DFT results

compound	space group	system	theory	remark	result	expt.
rhombohedral SrPbYTaO6	R3	-	HSE06	-	computed electronic band gap 4.7 eV	-
rhombohedral CdSnP2	R3m	(0001) slab	r2SCAN+rVV10	-	E_surf 0.6 J/m^2	-
triclinic Ga5Cr(BO3)6	P-1	-	r²SCAN	-	E_form -2.4 eV atom⁻¹	-
rhombohedral NaAcTe2	R-3m	-	r2SCAN+rVV10	-	density 5.78 g/cc; decomposition energy ΔEd (compound minus competing phases) -14 meV atom⁻¹; atomization energy per atom 4.15 eV atom⁻¹	-
tetragonal In4Se5S	I-4m2	-	r²SCAN	-	K0 47 GPa	-
Mo3Ga3Ge2As	Fdd2	-	r2SCAN+rVV10	the magnetic order is undecided	site magnetic moment (max.) 0.32 Bohr magnetons; μ_0M_s 0.10 T; modulus of the electron spin polarization P(EF) 14 %; energy gain of the FM state over the most stable alternative spin configuration 2.4 meV per magnetic atom	-
tetragonal Al2WO6	P42/mnm	(110) slab	r2SCAN+U	-	E_surf 1.0 J/m^2	-
triclinic CrZr15O7N17	P1	-	r²SCAN	the magnetic order is undecided	net magnetization 0.0 μB per atom	-
monoclinic BaSr2As2S6	Cc	against: CdTe	G0W0 from r2SCAN	-	computed G₀W₀ gap 3.44 eV	-
hexagonal DyNiTl	P-62m	(20-21) slab, no spin	r²SCAN	-	E_surf 1.1 J/m^2	-
monoclinic NaAl5ON5H	C2/m	-	r²SCAN	-	E_form -1.5 eV atom⁻¹	-
monoclinic Mn2ScSbO6	C2/c	-	r2SCAN+U	-	average volume per atom 12 Å³/atom	-
Cs3LiAgCuTeS2	P21/m	-	HSE06+D3	-	computed smallest direct gap 1.89 eV; computed band gap including spin-orbit coupling 1.82 eV; density 5.18 g/cc; decomposition energy ΔEd (compound minus competing phases) 59 meV atom⁻¹	-
orthorhombic Cs6Li5AlAs2Te2Se2	Pma2	-	r2SCAN+rVV10	-	K0 22 GPa	-
trigonal ThTe2	P-3m1	-	r2SCAN+rVV10	-	E_form -1.3 eV atom⁻¹	-
trigonal Sc6Ge5Se18	P-3m1	(0001) slab	r2SCAN+rVV10	-	work function Φ 6.4 eV	-
KReO4	I41/a	-	r²SCAN	-	density 4.73 g/cc; decomposition energy ΔEd (compound minus competing phases) -211 meV atom⁻¹; atomization energy per atom 5.35 eV atom⁻¹	density = 4.68 g/cm³ (tetragonal)
tetragonal BaLa2ZnSe4S	I4/mcm	-	r2SCAN+rVV10	-	modulus of rigidity (G) 30 GPa; Young's modulus E 77 GPa	-
monoclinic ZnGaGeN3	Cc	-	derived from HSE06, and from the study of doping limits (r2SCAN, against HSE06's band edges)	-	width of the Fermi-level window between the doping limits 0.86 eV	-
SbB3O6	P212121	-	HSE06	-	computed smallest direct gap 6.17 eV	-
triclinic LiMg3Ti7SiO16	P1	-	HSE06	-	density 3.85 g/cc; decomposition energy ΔEd (compound minus competing phases) 33 meV atom⁻¹	-
orthorhombic Ru2Re3O12	Cmm2	-	r²SCAN	the magnetic order is undecided	site magnetic moment (max.) 0.74 Bohr magnetons; μ_0M_s 0.07 T; modulus of the electron spin polarization P(EF) 19 %	-
orthorhombic Sr3La4Ge13	Cmcm	-	GGA-PBEsol	-	modulus of rigidity (G) 18 GPa; Young's modulus E 50 GPa	-
LaAsS	Pnma	temperature: 300	r2SCAN+rVV10	-	r2SCAN BTE lattice thermal conductivity along c at 300 K 3.41 W/m-K	-
monoclinic Ba2B2O5	P21/c	-	r²SCAN	-	modulus of rigidity (G) 21 GPa; Young's modulus E 58 GPa	-
Mg2SnO4	P4122	-	DD-r2SCANH with spin-orbit coupling	-	computed electronic band gap 6.4 eV	-
orthorhombic InO(NO3)	Aem2	-	HSE06	-	computed smallest direct gap 3.43 eV; computed band gap including spin-orbit coupling 3.38 eV	-
tetragonal ErCoSi	P4/nmm	-	r²SCAN	4f moments left out	net magnetization 0.0 μB per atom	-
monoclinic CaAl2O4	P21/m	H_{i}	derived from HSE06, and from the study of a defect (r2SCAN, against HSE06's band edges)	-	energy of formation of singly positively charged hydrogen with the Fermi energy at the hydrogen donor level 2.40 eV	-
triclinic Zn12As7Te2	P1	-	r²SCAN	-	E_form -0.3 eV atom⁻¹	-
behierite (TaBO4)	-	H_{i}	r²SCAN	may include the filling of a band	single-atom hydrogen binding energy in the host -2.29 eV	-
Li2Sr3GeSe2	P-3m1	-	r²SCAN	-	E_form -1.4 eV atom⁻¹	-